- bare a-Al₂O₃, C atom (in C2H5; bonded to 2 H and C, and to Al of the surface) of reacted ZnEt2 (split into C2H5Zn (on O) and C2H5 (on Al)), coverage 0.90 per nm²: HSE06 ΔSCF on r2SCAN+rVV10 geometries (remark: not checked against measurements; one small patch, and a learned potential made the glass; other products may be lower) C 1s binding energy shift referenced to C bonded to 2 H, C and Zn in gaseous diethylzinc -0.44 eV
- hydroxyl-covered monoclinic HfO₂(1̄11) with OH densities of 2.3 nm⁻² (terminal) and 2.3 nm⁻² (bridging), C atom (in C4H12N2Sn; bonded to 3 H and N; one of 4 alike) of the adsorbed product of the step O-H* + O-Sn(NMe2)3* → (O)2Sn(NMe2)2* + HNMe2 (earlier: Sn(NMe2)4 binds at O-H and loses NMe2 as HNMe2), coverage 0.76 per nm²: PBEsol ΔSCF on r2SCAN+rVV10 geometries (remark: not checked against measurements; the product may have lower forms) C 1s XPS peak shift in binding energy, referenced to the C site bonded to 3 H and N in the gas-phase TDMASn precursor -0.45 eV
- α-cristobalite SiO₂(101) slab with single (Q3) silanols at a coverage of 4.9 nm⁻², C atom (in C10H10LaO3; bonded to H, 2 C and La; C-C 1.42 to 1.51 Å, C-La 2.68 Å) of the adsorbed product of the step O-La(C5H5)2* + O3 → O-La(C5H5)(C5H5O3)* (earlier: LaCp3 binds at O-H and loses Cp as CpH), coverage 0.61 per nm²: PBEsol ΔSCF on r2SCAN+rVV10 geometries (remark: not checked against measurements; the product may have lower forms) core-level C 1s binding-energy shift (relative to C bonded to H, 2 C and La in gaseous LaCp3) -1.09 eV
- Ta₂O₅ (amorphous, 4.7 surface OH per nm²), C atom (in C4H10AlO; bonded to 3 H and C; one of 2 alike) of the adsorbed product of the step O-H* + AlMe2(OiPr) → O-AlMe(OiPr)* + CH4, coverage 0.79 per nm²: PBEsol ΔSCF on r2SCAN+rVV10 geometries (remark: not checked against measurements; one small patch, and a learned potential made the glass; the surface is metastable, as it has a lower form; the product may have lower forms) ΔEB(C 1s) vs. C bonded to 3 H and C in AlMe2(OiPr)(g) -0.99 eV
- bare (101̄0) facet of hexagonal wurtzite ZnO, C atom (in C9H21O3Ti; bonded to H, O and 2 C; C-O 1.42 Å, C-C 1.52 Å) of the adsorbed product of the step Ti(OiPr)4 → Ti(OiPr)3* + OiPr*, coverage 0.75 per nm²: PBEsol ΔSCF on r2SCAN+rVV10 geometries (remark: not checked against measurements; the product may have lower forms) core-level C 1s binding-energy shift (relative to C bonded to H, O and 2 C in gaseous Ti(OiPr)4) 0.57 eV
- bare Ru(0001) slab, C atom (bonded to H and 2 C, and to Ru of the surface; C-C 1.44 Å, C-surface Ru 2.17 Å; one of 2 alike) of intact adsorbed PhSH, coverage 0.99 per nm²: RPBE ΔSCF on r2SCAN+rVV10 geometries (remark: not checked against measurements; at best metastable, as a reacted form is lower) core-level C 1s binding-energy shift (relative to C bonded to H and 2 C in gaseous PhSH, C-C 1.39 Å, the higher in binding energy of 2 such, after adding the adsorbate-free surface's work function) -1.10 eV
- bare Cu(111) slab, C atom (in a molecule with no bond to the surface; bonded to H and 2 C; one of 2 alike) of intact adsorbed pyrrole, coverage 1.14 per nm²: PBEsol ΔSCF on r2SCAN+rVV10 geometries (remark: not checked against measurements; a charge-transfer final state, so the main line may lie higher) core-level C 1s binding-energy shift (relative to C bonded to H and 2 C in gaseous pyrrole, after adding the adsorbate-free surface's work function) -0.48 eV
- bare W(110) slab, C atom (bonded to 2 H, C and Ga, and to W of the surface; one of 3 alike) of intact adsorbed GaEt3, coverage 0.88 per nm²: RPBE ΔSCF on r2SCAN+rVV10 geometries (remark: not checked against measurements; at best metastable, as a reacted form is lower) core-level C 1s binding-energy shift (relative to C bonded to 2 H, C and Ga in gaseous GaEt3, after adding the adsorbate-free surface's work function) -1.06 eV
- bare Mo(110) slab, C atom (bonded to H and 2 C, and to Mo of the surface; C-C 1.44 to 1.47 Å, C-surface Mo 2.17 Å; one of 3 alike) of intact adsorbed NiCp2, coverage 0.89 per nm²: PBEsol ΔSCF on r2SCAN+rVV10 geometries (remark: not checked against measurements; partly dissociated, with a bond stretched by over 18%; at best metastable, as a reacted form is lower) C 1s BE shift from C with 4 bonded H neighbors in CH₄ vapor (WF of the adsorbate-free surface added) -2.06 eV
- hydroxyl-covered β-Ga₂O₃(010) slab with 5.8 terminal and 5.8 bridging OH per nm² of surface, C atom (in C8H24N4Ta; bonded to 3 H and N; one of 8 alike) of the adsorbed product of the step O-H* + Ta(NMe2)5 → O-Ta(NMe2)4* + HNMe2, coverage 0.73 per nm²: PBEsol ΔSCF on r2SCAN+rVV10 geometries (remark: not checked against measurements; the product may have lower forms) C 1s core-level shift vs. C bonded to 3 H and N in gas-phase Ta(NMe2)5 -0.52 eV
- silicon (100) surface in the 2×1 reconstruction with one fluorine atom bonded to each dimer atom, C atom (in C2H4; bonded to 2 H and C, and to Si of the surface; one of 2 alike) of reacted C2H4 (inserted into a surface Si-Si bond), coverage 0.85 per nm²: PBEsol ΔSCF on r2SCAN+rVV10 geometries (remark: not checked against measurements; other products may be lower) C 1s core-level shift with respect to C bound to 2 H and another C in gaseous C₂H₄ -0.48 eV
- 4H-SiC (space group P6₃mc), B_C-B_Si associate, 4H polytype, charge 0, on the C site with 4 Si at 1.89 Å and the Si site with 4 C at 1.89 to 1.90 Å, atom: C with 1 B at 1.64 Å and 3 Si at 1.92 to 1.93 Å, 1.6 Å from the defect: r2SCAN ΔSCF (remark: such values missed their lab check) C 1s BE shift referenced to the same crystallographic site in the pristine host 0.28 eV, C 1s BE shift referenced to the mean over C sites in the pristine host 0.30 eV, initial-state term of ΔEB(C 1s) (defective minus perfect crystal, same site) 0.40 eV, final-state relaxation contribution to the C 1s BE shift from the perfect-lattice value at the same site -0.12 eV
- surface-hydroxylated m-ZrO₂(1̄11) (4.5 OH_br/nm²), C atom (bonded to 2 O, and to O and Zr of the surface) of intact adsorbed CO2, coverage 0.75 per nm²: r2SCAN ΔSCF on r2SCAN+rVV10 geometries (remark: not checked against measurements; a bond of the surface opens; less sure, as electrons probably drifted into a level that the hole pulls down) C 1s chemical shift referenced to the carbon atom bonded to 2 O in the free CO₂ molecule -3.23 eV, final-state effect on the C 1s core-electron binding energy shift from C bonded to 2 O in gaseous CO₂ -2.93 eV
- NH₂- and NH-covered beta-phase Si₃N₄(0001) (6.0 and 6.0 per nm², respectively), C atom (in a molecule with no bond to the surface; bonded to 3 H and C; one of 4 alike) of intact adsorbed Hf(NEtMe)4, coverage 0.67 per nm²: PBEsol ΔSCF on r2SCAN+rVV10 geometries (remark: not checked against measurements) C 1s CLS (ref.: C bonded to 3 H and 1 C in gaseous Hf(NMeEt)4) -0.50 eV
- NH/TiN(111) (1 ML, bulk-continuation N sites), C atom (in C6H18N3Ti; bonded to 3 H and C; one of 2 alike) of the adsorbed product of the step N-Ti(NEtMe)3* + NH3 → N-Ti(NH2)(NEtMe)2* + HNEtMe (earlier: Ti(NEtMe)4 binds at N-H and loses NEtMe as HNEtMe), coverage 1.08 per nm²: r2SCAN ΔSCF on r2SCAN+rVV10 geometries (remark: not checked against measurements; an idealized termination; the product may have lower forms; the hole is probably overscreened in this small cell; a charge-transfer final state, so the main line may lie higher) core-level C 1s binding-energy shift (relative to C bonded to 3 H and C in gaseous Ti(NEtMe)4, after adding the adsorbate-free surface's work function) -1.64 eV, final-state (screening) part of the C 1s shift (relative to C bonded to 3 H and C in gaseous Ti(NEtMe)4, after adding the adsorbate-free surface's work function) -0.93 eV
- clean NiSi(010) surface (indexed in Pnma with b as the shortest axis), C atom (bonded to 3 H and C; one of 4 alike) of intact adsorbed Si(OEt)4, coverage 0.44 per nm²: PBEsol ΔSCF on r2SCAN+rVV10 geometries (remark: not checked against measurements; the thin slab distorts; the surface is metastable, as it has a lower form) core-level C 1s binding-energy shift (relative to C bonded to 3 H and C in gaseous Si(OEt)4, after adding the adsorbate-free surface's work function) -0.24 eV